Relaxed structures from a DFT study of Au on B's site at the As core of the 90° Shockley partial in BAs (F-43m)

They can include metastable forms and reference structures, such as a clean host or a free molecule. Learned potentials proposed many of the starting structures, and made any amorphous part.

The defect in the dipole's cell (As288AuB287, charge -2), relaxed in r2SCAN:
576
Lattice="16.5858 -16.6472 0.0114 18.557 16.6472 -0.0169 0 0 13.5337" pbc="T T T"
As 17.326 -14.205 0.031
B 19.237 -13.493 0.028
As 13.271 -11.452 0.014
As 19.152 -11.422 0.018
B 15.228 -10.745 0.019
B 21.07 -10.7 0.012
As 9.278 -8.672 0.014
As 15.202 -8.659 0.014
As 21.046 -8.646 0.009
B 17.163 -7.967 0.014
As 17.189 -5.889 0.014
As 23.003 -5.909 0.002
B 24.95 -5.257 0.015
B 7.257 -5.164 0.009
B 13.268 -5.175 0.01
B 19.154 -5.198 0.01
As 30.671 -3.269 0.008
As 25 -3.207 0.032
As 7.191 -3.074 0.004
As 13.348 -3.089 0.012
As 19.247 -3.125 0.011
B 3.217 -2.425 0.029
B 15.364 -2.418 0.013
B 21.22 -2.436 0.003
As 21.422 -0.361 -0.003
As 32.35 -0.391 0.005
As 15.582 -0.345 0.028
B 17.571 0.345 0.015
As 29.945 2.347 -0.001
As 17.796 2.418 0.013
As 6.488 2.49 0.008
As 12.062 2.547 0.023
B 19.783 3.115 0.012
B 25.771 3.108 0.005
B 31.902 3.108 0.008
B 13.999 3.169 0.008
As 14.077 5.217 0.003
As 19.889 5.192 0.008
As 25.815 5.189 0.021
B 16.021 5.892 0.006
B 21.868 5.883 0.009
B 27.826 5.855 0
As 16.057 7.949 0.005
As 21.903 7.968 0.006
B 12.197 8.624 -0.008
B 17.996 8.654 0.004
B 23.87 8.67 0.005
As 12.194 10.659 -0.005
As 17.982 10.723 0.004
As 23.857 10.762 0.001
B 14.122 11.34 -0.002
B 19.917 11.432 0.004
As 19.843 13.507 0.009
B 15.956 14.163 0.001
B 26.947 -2.625 0.113
As 2.996 -0.335 0.078
B 1.004 0.355 0.054
B 6.739 0.395 0.082
B 11.603 0.565 0.299
As 27.259 -0.652 0.542
B 9.95 0.563 0.994
As 9.325 2.538 1.526
B 10.283 -5.121 1.649
As 10.307 -3.005 1.591
As 29.502 -0.592 1.62
B 7.361 5.966 1.641
As 14.39 -14.223 1.712
B 16.32 -13.506 1.717
As 16.23 -11.432 1.71
As 22.038 -11.397 1.694
B 12.246 -10.788 1.705
B 18.168 -10.732 1.708
As 12.234 -8.674 1.698
As 18.138 -8.66 1.704
As 23.934 -8.651 1.676
B 8.287 -7.953 1.707
B 14.21 -7.971 1.707
B 20.081 -7.961 1.701
B 25.877 -8.011 1.69
As 25.884 -5.985 1.698
As 14.234 -5.876 1.707
As 20.104 -5.896 1.701
As 8.291 -5.831 1.696
B 27.831 -5.38 1.728
B 16.219 -5.196 1.707
B 22.054 -5.213 1.695
As 4.244 -3.097 1.722
As 16.306 -3.116 1.711
As 22.128 -3.145 1.7
B 29.73 -2.624 1.705
B 24.078 -2.482 1.711
B 6.2 -2.361 1.732
B 12.391 -2.355 1.684
B 18.298 -2.428 1.705
As 18.489 -0.354 1.713
As 24.218 -0.393 1.702
B 20.487 0.339 1.7
B 33.227 0.337 1.707
B 14.696 0.358 1.728
As 26.712 2.328 1.709
As 14.9 2.431 1.702
As 20.739 2.412 1.704
As 3.636 2.456 1.713
B 28.847 2.964 1.692
B 16.862 3.118 1.704
B 22.768 3.088 1.703
B 5.513 3.195 1.691
B 11.176 3.301 1.683
As 28.817 5.113 1.688
As 16.966 5.188 1.698
As 22.849 5.181 1.702
As 11.204 5.303 1.687
B 13.143 5.924 1.69
B 18.926 5.888 1.698
B 24.841 5.883 1.713
As 13.163 7.958 1.69
As 18.967 7.964 1.696
As 24.866 7.984 1.704
B 15.096 8.638 1.697
B 20.923 8.667 1.696
As 15.083 10.688 1.7
As 20.911 10.749 1.697
B 16.999 11.41 1.696
B 22.863 11.465 1.696
As 16.927 13.478 1.697
B 18.834 14.198 1.698
As 18.615 16.289 1.709
As 27.842 -3.376 1.763
As 12.73 -0.287 1.769
B 3.962 0.378 1.781
As 6.031 -0.263 1.875
B 26.17 0.3 1.861
As 9.847 -0.238 3.031
B 8.346 3.275 3.248
B 9.408 -2.297 3.292
As 8.329 5.295 3.311
As 17.318 -14.207 3.412
B 19.232 -13.493 3.411
As 13.272 -11.456 3.397
As 19.146 -11.427 3.401
B 15.228 -10.748 3.399
B 21.068 -10.721 3.392
As 9.277 -8.68 3.393
As 15.201 -8.665 3.397
As 21.039 -8.664 3.39
B 11.248 -7.953 3.385
B 17.161 -7.971 3.396
B 22.971 -7.98 3.374
As 17.186 -5.895 3.396
As 22.979 -5.938 3.384
As 11.259 -5.834 3.369
B 24.92 -5.309 3.381
B 13.256 -5.162 3.4
B 19.148 -5.202 3.393
B 7.309 -5.103 3.398
As 24.947 -3.282 3.39
As 30.654 -3.231 3.417
As 13.315 -3.067 3.409
As 19.235 -3.129 3.395
As 7.299 -2.968 3.395
B 26.863 -2.618 3.411
B 3.196 -2.428 3.405
B 15.346 -2.412 3.407
B 21.199 -2.442 3.394
As 21.383 -0.366 3.41
As 32.284 -0.39 3.376
As 2.96 -0.338 3.427
As 15.552 -0.339 3.445
B 17.556 0.346 3.418
B 23.355 0.299 3.418
B 30.272 0.287 3.374
B 0.974 0.354 3.413
B 11.791 0.391 3.444
As 17.794 2.418 3.397
As 23.714 2.367 3.418
As 29.955 2.365 3.373
As 12.025 2.476 3.372
As 6.466 2.557 3.397
B 25.803 3.028 3.424
B 13.976 3.13 3.389
B 19.782 3.116 3.392
B 31.911 3.108 3.38
As 25.831 5.145 3.407
As 14.066 5.192 3.382
As 19.889 5.195 3.389
B 27.831 5.841 3.386
B 16.014 5.877 3.389
B 21.871 5.889 3.388
B 10.251 5.96 3.372
As 16.052 7.94 3.386
As 10.255 7.981 3.38
As 21.911 7.98 3.386
B 12.205 8.608 3.391
B 17.991 8.649 3.387
B 23.883 8.697 3.388
As 12.203 10.632 3.4
As 17.977 10.721 3.387
As 23.883 10.8 3.385
B 14.113 11.361 3.397
B 19.909 11.43 3.387
As 19.831 13.505 3.388
B 15.947 14.17 3.389
As 26.566 -0.599 3.586
B 6.924 0.563 3.697
B 8.568 0.557 4.404
As 9.186 2.52 4.927
As 10.295 -3.006 5.042
B 7.368 5.951 5.028
As 14.373 -14.225 5.101
B 16.311 -13.514 5.103
As 16.223 -11.439 5.095
As 22.034 -11.391 5.092
B 12.271 -10.756 5.088
B 18.162 -10.739 5.093
As 12.249 -8.658 5.079
As 18.131 -8.668 5.089
As 23.935 -8.658 5.061
B 8.287 -7.963 5.086
B 14.219 -7.964 5.087
B 20.072 -7.974 5.083
B 25.875 -7.998 5.077
As 25.873 -5.97 5.081
As 14.241 -5.876 5.085
As 20.091 -5.911 5.085
As 8.291 -5.841 5.084
B 27.814 -5.33 5.084
B 16.223 -5.197 5.088
B 22.034 -5.239 5.078
B 10.277 -5.125 5.067
As 27.794 -3.297 5.085
As 22.095 -3.184 5.084
As 4.222 -3.113 5.088
As 16.311 -3.12 5.09
B 24.035 -2.577 5.084
B 29.654 -2.521 5.087
B 6.158 -2.364 5.084
B 12.343 -2.351 5.123
B 18.298 -2.428 5.089
As 24.277 -0.549 5.088
As 18.49 -0.354 5.097
As 29.436 -0.43 5.088
B 20.46 0.345 5.09
B 27.516 0.303 5.084
B 33.182 0.336 5.095
B 3.842 0.373 5.127
As 26.965 2.348 5.082
As 14.884 2.431 5.093
As 20.723 2.416 5.086
As 3.63 2.461 5.093
B 16.857 3.112 5.087
B 22.739 3.102 5.084
B 28.935 3.077 5.081
B 5.516 3.213 5.093
B 11.126 3.17 5.059
As 11.176 5.226 5.06
As 16.963 5.185 5.082
As 22.84 5.186 5.08
As 28.868 5.168 5.076
B 13.126 5.877 5.073
B 18.924 5.884 5.081
B 24.837 5.874 5.078
As 13.158 7.917 5.072
As 18.965 7.96 5.078
As 24.865 7.979 5.075
B 15.092 8.621 5.076
B 20.92 8.662 5.078
As 15.084 10.676 5.076
As 20.906 10.743 5.076
B 16.998 11.41 5.078
B 22.853 11.458 5.074
As 16.931 13.485 5.079
B 18.839 14.199 5.083
As 18.609 16.289 5.094
As 5.796 -0.284 5.176
As 12.5 -0.263 5.245
B 14.581 0.364 5.152
As 8.674 -0.266 6.408
As 26.561 -0.597 6.58
B 9.137 -2.327 6.666
B 25.802 3.028 6.74
B 8.343 3.255 6.661
As 25.83 5.146 6.749
As 8.32 5.281 6.715
B 10.248 5.94 6.748
As 12.201 10.629 6.745
As 17.319 -14.208 6.798
B 19.232 -13.497 6.795
As 13.272 -11.453 6.787
As 19.147 -11.427 6.786
B 15.228 -10.746 6.788
B 21.064 -10.708 6.779
As 9.278 -8.679 6.78
As 15.2 -8.662 6.783
As 21.036 -8.658 6.776
B 11.253 -7.965 6.768
B 17.16 -7.97 6.782
B 22.97 -7.977 6.758
As 11.273 -5.856 6.751
As 17.184 -5.893 6.783
As 22.979 -5.937 6.768
B 24.92 -5.307 6.78
B 7.257 -5.163 6.774
B 13.267 -5.177 6.777
B 19.147 -5.203 6.78
As 24.946 -3.281 6.777
As 30.653 -3.232 6.758
As 7.191 -3.073 6.77
As 13.348 -3.091 6.78
As 19.232 -3.129 6.784
B 26.862 -2.616 6.756
B 3.215 -2.424 6.795
B 15.364 -2.419 6.783
B 21.197 -2.443 6.777
As 21.379 -0.366 6.77
As 32.281 -0.391 6.809
As 2.988 -0.335 6.839
As 15.582 -0.346 6.799
B 17.569 0.344 6.788
B 23.352 0.298 6.756
B 30.27 0.287 6.802
B 0.988 0.354 6.812
B 6.741 0.395 6.847
As 17.794 2.416 6.781
As 23.713 2.367 6.75
As 29.955 2.366 6.792
As 6.488 2.488 6.775
As 12.062 2.547 6.791
B 19.78 3.114 6.78
B 31.911 3.11 6.784
B 14 3.166 6.777
As 14.078 5.213 6.773
As 19.887 5.191 6.774
B 27.831 5.841 6.764
B 16.021 5.89 6.771
B 21.866 5.882 6.773
As 16.058 7.947 6.769
As 10.253 7.969 6.751
As 21.902 7.969 6.77
B 12.203 8.603 6.753
B 17.996 8.654 6.769
B 23.868 8.678 6.763
As 17.982 10.725 6.769
As 23.855 10.766 6.763
B 14.111 11.358 6.753
B 19.916 11.434 6.77
As 19.841 13.509 6.773
B 15.944 14.169 6.767
B 11.604 0.565 7.067
B 9.95 0.562 7.761
B 26.17 0.3 8.307
As 9.325 2.538 8.293
As 23.934 -8.651 8.443
B 27.831 -5.379 8.439
B 10.283 -5.121 8.415
As 27.841 -3.374 8.406
As 10.307 -3.005 8.358
B 24.841 5.883 8.444
B 7.361 5.966 8.409
As 24.866 7.984 8.446
As 14.391 -14.223 8.489
B 16.321 -13.506 8.488
As 16.23 -11.432 8.479
As 22.038 -11.397 8.461
B 12.246 -10.788 8.476
B 18.168 -10.732 8.476
As 12.234 -8.674 8.467
As 18.138 -8.66 8.473
B 8.287 -7.953 8.469
B 14.21 -7.971 8.475
B 20.081 -7.961 8.469
B 25.877 -8.011 8.459
As 25.884 -5.984 8.461
As 14.234 -5.876 8.476
As 20.104 -5.896 8.471
As 8.291 -5.831 8.461
B 16.219 -5.196 8.477
B 22.054 -5.213 8.462
As 4.244 -3.097 8.486
As 16.306 -3.116 8.483
As 22.127 -3.145 8.467
B 29.73 -2.625 8.469
B 24.077 -2.482 8.457
B 6.2 -2.361 8.498
B 12.391 -2.355 8.452
B 18.298 -2.428 8.481
As 18.489 -0.354 8.491
As 24.218 -0.393 8.47
As 12.73 -0.287 8.537
B 20.487 0.339 8.485
B 33.227 0.337 8.477
B 3.963 0.378 8.542
B 14.696 0.358 8.498
As 26.712 2.329 8.455
As 14.9 2.431 8.471
As 20.739 2.412 8.469
As 3.636 2.456 8.479
B 28.847 2.965 8.47
B 16.862 3.118 8.472
B 22.768 3.088 8.466
B 5.513 3.195 8.458
B 11.176 3.301 8.451
As 28.817 5.113 8.465
As 16.966 5.188 8.465
As 22.849 5.181 8.46
As 11.204 5.303 8.457
B 13.143 5.923 8.46
B 18.926 5.888 8.465
As 13.163 7.958 8.458
As 18.967 7.964 8.462
B 15.096 8.638 8.456
B 20.923 8.667 8.461
As 15.083 10.688 8.452
As 20.911 10.749 8.462
B 16.999 11.41 8.458
B 22.863 11.465 8.46
As 16.927 13.478 8.458
B 18.834 14.198 8.462
As 18.615 16.289 8.471
As 29.504 -0.592 8.556
As 6.032 -0.263 8.638
As 27.26 -0.651 9.627
As 9.846 -0.238 9.798
B 8.347 3.277 10.016
B 22.984 -7.961 10.141
As 23.003 -5.911 10.15
As 11.26 -5.831 10.136
B 24.95 -5.259 10.146
As 25 -3.208 10.135
B 26.946 -2.625 10.056
B 9.407 -2.297 10.059
As 12.025 2.476 10.139
As 25.815 5.188 10.136
As 8.33 5.298 10.079
B 10.251 5.964 10.141
As 16.052 7.942 10.15
As 10.255 7.988 10.148
B 23.886 8.689 10.146
As 23.885 10.796 10.147
As 17.325 -14.204 10.179
B 19.237 -13.489 10.178
As 13.271 -11.455 10.169
As 19.151 -11.421 10.168
B 15.228 -10.747 10.168
B 21.073 -10.713 10.16
As 9.277 -8.672 10.159
As 15.203 -8.663 10.165
As 21.048 -8.652 10.158
B 17.163 -7.969 10.164
B 11.248 -7.948 10.152
As 17.191 -5.891 10.165
B 13.256 -5.16 10.167
B 19.156 -5.198 10.163
B 7.309 -5.104 10.163
As 30.672 -3.268 10.166
As 13.315 -3.065 10.177
As 19.25 -3.125 10.168
As 7.298 -2.969 10.161
B 3.198 -2.429 10.171
B 15.346 -2.411 10.177
B 21.222 -2.435 10.168
As 21.426 -0.361 10.182
As 32.354 -0.39 10.18
As 2.969 -0.338 10.188
As 15.553 -0.338 10.216
B 17.557 0.348 10.191
B 23.431 0.309 10.21
B 30.382 0.263 10.185
B 0.991 0.355 10.171
B 11.79 0.391 10.212
As 29.945 2.347 10.166
As 17.796 2.42 10.165
As 23.725 2.39 10.177
As 6.466 2.558 10.163
B 13.976 3.132 10.158
B 19.785 3.117 10.16
B 25.772 3.108 10.158
B 31.902 3.107 10.156
As 14.065 5.196 10.151
As 19.891 5.195 10.155
B 16.014 5.879 10.154
B 21.873 5.889 10.152
B 27.826 5.855 10.151
As 21.911 7.979 10.15
B 12.199 8.63 10.151
B 17.992 8.648 10.153
As 12.196 10.663 10.15
As 17.977 10.719 10.151
B 14.123 11.342 10.152
B 19.91 11.428 10.152
As 19.832 13.503 10.152
B 15.958 14.164 10.155
B 6.923 0.564 10.464
B 8.567 0.557 11.171
As 9.186 2.521 11.694
As 12.252 -8.649 11.845
As 23.942 -8.645 11.828
B 25.879 -7.977 11.844
As 25.886 -5.941 11.848
B 22.061 -5.214 11.846
B 10.276 -5.123 11.834
As 10.294 -3.005 11.809
As 26.836 2.561 11.849
B 28.885 3.096 11.848
B 11.126 3.172 11.826
As 11.175 5.229 11.827
As 16.964 5.188 11.849
As 22.841 5.192 11.847
As 28.869 5.183 11.843
B 13.122 5.889 11.84
B 18.926 5.885 11.848
B 24.835 5.881 11.844
B 7.371 5.96 11.795
As 13.152 7.936 11.839
As 18.966 7.96 11.845
As 24.865 7.981 11.842
B 15.093 8.618 11.843
B 20.922 8.661 11.844
As 15.086 10.667 11.843
As 20.906 10.741 11.843
B 17.001 11.403 11.845
B 22.856 11.452 11.84
As 16.937 13.475 11.846
B 18.845 14.197 11.849
As 14.386 -14.227 11.869
B 16.319 -13.508 11.87
As 16.229 -11.434 11.862
As 22.038 -11.385 11.859
B 12.271 -10.74 11.855
B 18.168 -10.732 11.86
As 18.139 -8.66 11.856
B 8.286 -7.959 11.853
B 14.221 -7.957 11.854
B 20.083 -7.961 11.85
As 14.244 -5.872 11.852
As 20.11 -5.897 11.852
As 8.29 -5.839 11.851
B 27.819 -5.288 11.851
B 16.226 -5.193 11.855
As 22.153 -3.155 11.851
As 27.819 -3.243 11.852
As 4.224 -3.116 11.854
As 16.317 -3.118 11.857
B 29.731 -2.585 11.854
B 24.109 -2.495 11.851
B 6.159 -2.365 11.851
B 12.342 -2.35 11.89
B 18.306 -2.425 11.856
As 24.42 -0.472 11.853
As 29.556 -0.545 11.855
As 18.506 -0.352 11.864
As 5.797 -0.284 11.943
Au 27.104 0.136 11.852
B 20.486 0.346 11.856
B 33.266 0.337 11.862
B 3.844 0.374 11.894
B 14.579 0.365 11.918
As 14.885 2.432 11.86
As 20.731 2.419 11.853
As 3.634 2.463 11.86
B 16.858 3.115 11.854
B 22.744 3.109 11.85
B 5.519 3.217 11.86
As 18.654 16.292 11.861
As 12.499 -0.262 12.012
As 8.673 -0.266 13.176
B 9.137 -2.327 13.433
B 8.344 3.257 13.427
B 11.254 -7.959 13.535
B 22.983 -7.959 13.525
As 11.274 -5.853 13.518
B 23.429 0.308 13.497
B 30.381 0.263 13.525
As 23.724 2.39 13.524
As 8.321 5.284 13.481
B 10.249 5.945 13.513
As 10.253 7.976 13.517
